First-principles data

Calculations on SrIrTeO6 (space group #149) with HSE06 hybrid DFT yield a theoretical minimum vertical gap between the valence and conduction bands of 1.79 eV.